Computed values

Calculations on VWN2 (P-3m1, trigonal) with LDA yield an electronic DOS in a window of about ±0.2 eV centered on the Fermi energy of 0.486 states/eV per atom, an average Fermi velocity of 5.047 10⁵ m/s, a G_VRH of 252.3 GPa, a polycrystalline Young's modulus (Hill) of 625.6 GPa, an elastic constant C11 of 652.5 GPa and an elastic constant C12 of 267.2 GPa.